Calculated properties

CoGe2 (space group C2/m), (100) surface, 10.8 Å film by SOGGA => work function 4.56 eV
monoclinic LaCoAl (space group P21/c, No. 14), (001) surface plane, t_film = 10.1 Å by SCAN+rVV10 => work function 3.17 eV
tetragonal MgV2Rh3 (space group P4/mmm, No. 123), (110) surface plane, t_film = 8.0 Å by HSE12 => work function 4.54 eV
Hf2N (space group P-3m1), (10-10) surface, 13.9 Å film by HSE06 => work function 3.54 eV
cubic RhCoZnAl (space group F-43m, No. 216), (110) surface plane, t_film = 10.3 Å by r2SCAN => work function 4.74 eV
Pt2B, film with its surfaces parallel to the (010) planes, thickness ≈ 8 Å by HSE06 => work function 5.06 eV
tetragonal LaAu2Ag2 (space group I4/mmm, No. 139), (100) surface plane, t_film = 8.0 Å by WC => work function 3.41 eV
rhombohedral Ni2CuAl4 (space group R-3m, No. 166), (10-11) surface plane, t_film = 10.4 Å by HISS => work function 4.31 eV
tetragonal Rh4Al (space group I4/m, No. 87), (110) surface plane, t_film = 4.2 Å by EV93 => work function 3.93 eV
tetragonal ZrW2MoN2 (space group P4mm, No. 99), (110) surface plane, t_film = 6.4 Å by optPBE-vdW => work function 4.07 eV
hexagonal Y2ScGa6 (space group P6/mmm, No. 191), (10-10) surface plane, t_film = 12.7 Å by PBEsol => work function 4.16 eV
La3Pt2NiIn3 (space group P-62m), (10-10) surface, 13.1 Å film by r2SCAN => work function 2.75 eV